W<sub>3</sub>MoS<sub>2</sub>Se<sub>6</sub> (P3m1), +0.75% biaxial strain in the (0001) plane / rVV10 / lowest optical phonon frequency at Γ (imaginary shown as negative): 15.36 cm^-1
BaSnO2 (Pmmn) / BEEF-vdW / E<sub>f</sub>: -2.08 eV/atom